Calculated properties

- MnTiTeO6 (P-31c, trigonal): r2SCAN+U and HSE06 static dielectric constant 16.7
- MnGa2TeS3 (P1): r2SCAN and HSE06 static dielectric constant 8.9